Simulation summary

| Compound | Space group | System | Method | Calculated bandgap energy [eV] | experiment |
|---|---|---|---|---|---|
| indium gallium aluminum nitride (InGaAl2N4) | P-42m | +0.8% strain applied along the [001] axis | HSE06@PBE | 3.09 | - |
| Ga2Al2P3As | Amm2 | +2.4% strain applied along the [010] axis | GW (G0W0@PBEsol) | 1.94 | - |
| o-HfO2 | Pca21 | - | HSE06@PBE | 6.30 | HfO2 (monoclinic, P21/c): band gap 5.7 eV |
| ruthenium cobalt nickel silicide (RuCoNiSi6) | P3m1 | under an applied pressure of 4.5 GPa | DFT-PBEsol | 0.00 | - |